Computed values

tetragonal In2GdCa (space group P4/mmm, No. 123) was studied in r2SCAN, where its theoretical density equals 6.41 g/cc, its decomposition energy (negative if stable) equals 19 meV/atom, its E_coh equals 3.31 eV/atom and its density of states at the Fermi energy equals 0.54 per eV per atom.
Within r2SCAN+rVV10, CsMo3Te6 (space group P-1) is found to have a theoretical density of 6.10 g/cc, a decomposition energy (negative if stable) of 23 meV/atom, an E_coh of 3.84 eV/atom and a density of states at the Fermi energy of 0.14 per eV per atom.
PbZrSiO5 (space group C2/c) was studied in r2SCAN+rVV10, where its theoretical density equals 6.19 g/cc and its E_coh equals 6.41 eV/atom.
hexagonal TaNaSe2 (space group P-6m2, No. 187) was studied in r2SCAN, where its theoretical density equals 7.40 g/cc and its E_coh equals 4.61 eV/atom.
Experimentally, KNiF3 (Pm-3m) has a density of 3.986 g/cm³ (cubic perovskite, 298 K, X-ray density). Within PBE, cubic perovskite KNiF3 (space group Pm-3m) is found to have a theoretical density of 3.84 g/cc and an E_coh of 4.02 eV/atom.
Within r2SCAN+rVV10, tetragonal AlCu2BS4 (space group I-4, No. 82) is found to have a theoretical density of 3.80 g/cc, a decomposition energy (negative if stable) of 12 meV/atom and an E_coh of 4.53 eV/atom.
Within r2SCAN+rVV10, orthorhombic FeLiCl3 (space group Amm2, No. 38) is found to have a theoretical density of 2.85 g/cc, a decomposition energy (negative if stable) of 21 meV/atom and an E_coh of 3.62 eV/atom.
Within r2SCAN, rhombohedral PdF3 (space group R-3, No. 148) is found to have a theoretical density of 5.28 g/cc, a decomposition energy (negative if stable) of -99 meV/atom and an E_coh of 3.17 eV/atom.
PbHgF8 (space group C2/m) was studied in r2SCAN, where its theoretical density equals 6.30 g/cc and its E_coh equals 2.51 eV/atom.
orthorhombic Rh3Lu2Ge (space group Cmcm, No. 63) was studied in r2SCAN, where its theoretical density equals 11.87 g/cc, its decomposition energy (negative if stable) equals 27 meV/atom, its E_coh equals 5.74 eV/atom and its density of states at the Fermi energy equals 0.56 per eV per atom.
Within r2SCAN, tetragonal BiCaCs (space group P4/nmm, No. 129) is found to have a theoretical density of 4.63 g/cc and an E_coh of 2.61 eV/atom.
Within r2SCAN, orthorhombic RuMnSi (space group Pnma, No. 62) is found to have a theoretical density of 7.27 g/cc, a decomposition energy (negative if stable) of -10 meV/atom, an E_coh of 5.26 eV/atom and a density of states at the Fermi energy of 0.41 per eV per atom.